crystal	space group	method	remark	ΔH_mix relative to Ca3Bi3As2PS3 (Cm) and Ca3Bi3As2PSe3 (Cm) [meV per atom]
Ca3Bi3As2PSe2S	P1, no. 1	AM05	doubtful: it includes the strain energy of another functional's geometry	2.706